Computed values

DFT (r2SCAN) predicts that Cd2ZnO3 (space group Imm2) has an elastic shear modulus of 22 GPa and a modulus of elasticity of 62 GPa.

QSGW predicts that ZnAl2Se2S2 (space group C2) has a computed band-gap energy of 4.77 eV.

hybrid DFT (HSE06) predicts that Ag2Al2Te3S (space group C2) has a computed band-gap energy of 2.16 eV.

r2SCAN+U+rVV10 predicts that scheelite-type BaMoO4(114) surface has a γ_surf of 0.67 J m-2.

the study of a defect (r2SCAN, against HSE06's band edges) gives Al at an interstitial site in chalcopyrite ZnGeSb2 a ΔHf of the defect at EF = E_VBM + Eg/2 in its most favorable growth limit of 2.36 eV and an interstitial formation energy at mid-gap (elemental reference) of 1.97 eV.

DFT (r2SCAN) predicts that TaNbO4 (space group I41/a) has a bulk elastic modulus of 247 GPa.

DFT (r2SCAN) predicts that PtGaO4 (space group Cmmm) has an atomic volume of 10.5 Å^3/atom.

r2SCAN+D4 predicts that La2TeI2 (space group R-3m) has an atomic volume of 39.3 Å^3/atom.

hybrid DFT (HSE06) gives Lu2SiO5 (space group C2/c) a computed band-gap energy of 6.08 eV. Measurements on Lu2SiO5 (monoclinic C2/c) find an optical gap of 6.19 eV (single crystal, 298 K, Ce-doped, (31-1) plate, linear extrapolation of absorption edge, optical transmission).

DFT (r2SCAN) gives Cu3Ge (space group P63/mmc) a total magnetic moment per atom of 0.00 Bohr magnetons per atom.

DFT (r2SCAN) gives FeCo6Al5 (space group Cmmm) an atomic volume of 11.4 Å^3/atom.

r2SCAN+rVV10 predicts that Tl3SbS3 (space group R3m) has an enthalpy of formation of -0.43 eV per atom.